4H-SiC (P63mc), S on C's site next to a vacancy of Si, 4H polytype, charge -2, on the Si site with 4 C at 1.88 to 1.89 Å and the C site with 4 Si at 1.88 to 1.90 Å, atom: Si with 3 C at 1.84 to 1.87 Å and 1 S at 2.19 Å, 2.2 Å from the defect | r²SCAN ΔSCF (remark: such values missed their lab check; the frozen core may make Si's shifts 10 to 20% too large) | Si 2p binding energy shift with respect to the corresponding site in the pristine bulk: -0.36 eV | Si 2p core-level binding energy shift relative to the average over Si sites in the perfect crystal: -0.34 eV | initial-state contribution to the Si 2p core-level shift relative to the same site in the perfect crystal: -0.22 eV | final-state contribution to the Si 2p core-level shift relative to the same site in the perfect crystal: -0.14 eV
IrSi (Pnma, orthorhombic), S_i diffusion, kick-out path with S replacing lattice Si, fastest axis [001] | r²SCAN + harmonic transition-state theory (remark: not checked against measurements; one saddle of the network is mostly a move of host atoms, with an assumed prefactor; most of the impurity would be trapped at vacancies, so a measured diffusivity would be lower) | log₁₀ D (D in m²/s) at 100 °C: -31.1 | log₁₀ D (D in m²/s) at 400 °C: -19.8 | log₁₀ D (D in m²/s) at 800 °C: -14.6 | activation energy for diffusion from the Arrhenius slope at 400 °C: 1.86 eV | log10 D_0 (D_0 in m²/s, T = 400 °C): -5.9
gas-phase protolysis MoHCp(CO)3 + HCl → MoHCl(CO)3 + CpH | transition-state theory with Eckart tunneling on r²SCAN-D4//ωB97X-D3(BJ) (remark: the same calculation in ωB97M-V missed its lab check on rates) | log10 k at 100 °C (high-pressure limit, k in cm³ molecule⁻¹ s⁻¹): -31.1 | log10 k at 200 °C (high-pressure limit, k in cm³ molecule⁻¹ s⁻¹): -27.2 | log10 k at 300 °C (high-pressure limit, k in cm³ molecule⁻¹ s⁻¹): -24.7 | log10 k at 400 °C (high-pressure limit, k in cm³ molecule⁻¹ s⁻¹): -22.9
rhombohedral AlLaO3, palladium in an interstitial position, at the energy minimum of the migration path | r²SCAN (remark: rough, as the host's stress is far from linear; depends on the cell's size; not checked against measurements) | ΔV_rel (q = +2, E_F = E_V): 21.4 Å^3 | relaxation volume in charge state +2 with the Fermi level at the conduction band minimum: 19.5 Å^3
zircon-type O4SiZr, substitutional lanthanum on the zirconium site adjacent to an oxygen-site vacancy, charge +2, spin 1/2, about C1 symmetry, nucleus: Zr with 8 O at 2.05 to 2.31 Å, 2.12 Å from the atom with the most spin | PBEsol on HSE06 geometries (remark: the defect's images may have set the spin's place) | ⁹¹Zr quadrupole coupling constant C_Q: -23.6 MHz | spin density integrated over the atom's Voronoi cell: -0.009 electrons
gas-phase reaction ReMe(CO)5 → Re(CO)5 + Me | a collision-limit estimate on ωB97M(2)//PBE0-D3(BJ) (remark: not checked against measurements) | log10 of an upper bound on the high-pressure rate constant in s⁻¹ at 200 °C: -9.6 | log10 of an upper bound on the high-pressure rate constant in s⁻¹ at 300 °C: -4.8 | log10 of an upper bound on the high-pressure rate constant in s⁻¹ at 400 °C: -1.4
gaseous Ta(NtBu)(OH)3, name: (tert-butylimido)trihydroxotantalum | G0W0@ωB97X-D3(BJ)//ωB97X-D3(BJ) (remark: not checked against measurements) | electron binding energy of occupied level 7, numbered downward from the highest with degenerate levels taken together: 13.2 eV | electron binding energy of occupied level 8, numbered downward from the highest with degenerate levels taken together: 13.9 eV | electron binding energy of occupied level 9, numbered downward from the highest with degenerate levels taken together: 15.2 eV | electron binding energy of occupied level 10, numbered downward from the highest with degenerate levels taken together: 15.4 eV | electron binding energy of occupied level 11, numbered downward from the highest with degenerate levels taken together: 16.8 eV | electron binding energy of occupied level 12, numbered downward from the highest with degenerate levels taken together: 17.7 eV
MgO (Fm-3m, cubic), substitutional sodium on the magnesium site, charge 0, spin 1/2, about Cs symmetry, nucleus: O with 5 Mg at 2.13 to 2.17 Å and 1 Na at 2.23 Å, with the most spin | r²SCAN on HSE06 geometries (remark: HSE06, which gave the structure, may spread the hole too far; its structure isn't quite that of the measured centre) | quadrupolar coupling constant χ of oxygen-17: -5.17 MHz | spin density integrated over the atom's Voronoi cell: 0.312 electrons